First-principles data

At the r2SCAN+rVV10 level, the Va_Mn^× defect in manganese pyrovanadate [C2/m, #12] (calculated in a cell of 33 atoms) shows a net spin moment of the cell of 23 μB and a largest spin moment on one atom of 3.818 μB.
According to vdW-DF-C09, the Fe_Co defect (site 3 of 3) in MnCo4Ni3 [P-4m2, #115] (12.5% Fe substitution) has a density of states within about 0.4 eV of the Fermi level of 1.216 states/eV per atom, a spin polarisation near the Fermi level of -16.95 %, a net spin moment of the cell of 21.95 μB and a largest spin moment on one atom of 2.707 μB.
At the PBE level, the Bi_Sn defect in SnSi2CGe2 [P3m1, #156] (substitution level 1/4) (remark: doubtful: it includes the strain energy of another functional's geometry) shows a substitution energy of 1.23 eV.
At the PBEsol level, the As_Si defect in HfCoNiSi2 [I-4m2, #119] (substitution level 1/10) shows a substitution energy of 0.68 eV.
At the PBE+D3(BJ) level, the C_N defect in germanium nitride [I-43d, #220] (substitution level 1/16) (remark: doubtful: it includes the strain energy of another functional's geometry) shows a substitution energy of 2.17 eV.
According to PET-OMAD-S (machine-learned potential), Ga substituting for Li (next to 8 Li) in Li3Au [Fm-3m] (1 in 24) has a substitution energy of -0.26 eV.
According to r2SCAN, a sheet of germanium selenide has an electron affinity of 3.18 eV.
According to PBE, the Va_Ti^× defect in ordered Hf0.5Ti0.5Si2 [Amm2, #38] ((010) biaxial strain ε = -2.4% (indexed on the ordered crystal's axes), 30 atoms per cell) has a density of states within about 0.4 eV of the Fermi level of 0.260 states/eV per atom.